compound	space group	system	theory	remark	result
Zr6Ni2Si5Ge	P1	far pair	PBEsol	-	density of states within about 0.4 eV of the Fermi level 0.492 states/eV per atom
rhombohedral Sr₂PtAl (112̄0) surface	R3m	6.5 Å film	r2SCAN	-	mean distance to the nearest neighbour 2.794 Å; distance between the film's outermost nuclei 4.473 Å; shortest distance between two atoms 2.373 Å
Co3CuAl4	P2/m	-	PBEsol	-	calculated band gap 0.00 eV
Cs2AuH5	I4mm	(100) surface, 12.4 Å film	HSE06	-	ionization energy 3.62 eV
rhombohedral Ti₂WTa₂C₅	R3m	neutral Cᵢ center, 40-atom cell	r2SCAN	-	largest shift of a host atom 0.594 Å
CaCu₂Al	-	slab cut parallel to the (112̄0) plane, about 10 Å thick	HSE06	-	work function 3.76 eV
orthorhombic FrRbMnF₅	Pmmm	Fe_Mn center, 1 in 4	r2SCAN	-	substitution energy 1.09 eV
Mg3Y3Au2Cu	P-62m	(10-10) surface, 19.6 Å film	SCAN+rVV10	-	work function 3.37 eV
hexagonal Zr₂PtPdAl₂	P6̄m2	neutral Va_Zr center, 36-atom cell	HSE12	-	density of states within about 0.4 eV of the Fermi level 0.473 states/eV per atom
CaPd2GeSi	I4mm	(100) surface, 8.4 Å film	HSEsol+SOC	doubtful: it includes the strain energy of another functional's geometry	surface energy 1.24 J/m²
Zr4IrGa	I422	-	PBEsol	-	density of states within about 0.2 eV of the Fermi level 0.915 states/eV per atom; shear modulus (Hill average) 39.57 GPa; Young's modulus (Hill average) 108.2 GPa; elastic constant C11 195.1 GPa; elastic constant C12 117.5 GPa; elastic constant C13 106.9 GPa
monoclinic La₆SbBi₅ (010) surface	C2/m	13.9 Å film	HSE12s	doubtful: it includes the strain energy of another functional's geometry	surface energy 0.92 J/m²